We ran harmonic transition-state theory on optB88-vdW//rev-vdW-DF2 on the reaction CH3C(CH)C(CH2)CH2* → CH3C(C)C(CH2)CH2* + H* on Ru(10-15) (remark: the same calculation in rev-vdW-DF2 missed its lab check on barriers) and found that its log10 of the forward rate constant in s⁻¹ (200 °C) is 11.9, its log10 of the forward rate constant in s⁻¹ (300 °C) is 12.2, its log10 of the forward rate constant in s⁻¹ (400 °C) is 12.3 and its log10 of the backward rate constant in s⁻¹ (300 °C, per site at unit coverages) is 5.5.

When SiOH(ads) → OH(ads) + Si(ads) on the Mo(111) surface is calculated with harmonic transition-state theory on optB88-vdW//rev-vdW-DF2 (remark: the same calculation in rev-vdW-DF2 missed its lab check on barriers), the log10 of the forward rate constant in s⁻¹ (200 °C) is 10.8, the log10 of the forward rate constant in s⁻¹ (300 °C) is 11.2, the log10 of the forward rate constant in s⁻¹ (400 °C) is 11.5 and the log10 of the backward rate constant in s⁻¹ (300 °C, per site at unit coverages) is 6.7.